With HSE06 on r2SCAN geometries, we obtain for an O atom (bonded to 1 Ga and 3 Zn; 3.00 Å from the defect) at an O vacancy holding one H (charge +1; as H on metal; the missing O was bonded to 2 In and 2 Zn; nearest metals Zn at 2.0 Å, Zn at 2.0 Å, In at 2.1 Å, Zn at 3.2 Å and Ga at 3.3 Å) in amorphous InGaZnO4 (cooled at 270 K/ps) (remark: such values missed their lab check; a learned potential made the glass; includes a lasting rearrangement of the glass) a ¹⁷O QCC (C_Q) of -3.60 MHz.